Ir1 Na2 O4 (001) in C2/m, 15.7 Å film / r²SCAN / net spin moment 0.14 μB/atom
MnGa2O4 in C2/m, (110) surface, 8.6 Å film / LDA (remark: not the ground state) / net spin moment 0.71 μB/atom